DFT results

Q: What does TASK on r²SCAN geometries give for InGaZnO4 in the R3m structure with 11.1% V occupancy of the In positions (dopant density 1.4×10²¹ cm⁻³) (crystalline, Ga and Zn in distinct layers, ordered neutral dopants, lattice constants fixed at pristine r2SCAN values, dopant site symmetry m, SOC neglected) (remark: not checked against measurements; another form is close in energy, and other methods may prefer it; the relaxation didn't fully converge)?
A: The centroid of the lowest majority-spin V d-derived conduction-band level above the VBM is 4.31 eV, the lower edge of the lowest majority-spin V d band in the conduction band relative to the VBM is 4.25 eV, the top of the lowest spin-majority V d-derived band in the CB, measured from the VBM is 4.36 eV, the lowest majority-spin V d-level occupancy in the CB is 0.0 % and the V weight of the lowest majority-spin V d level in the conduction band is 72 %.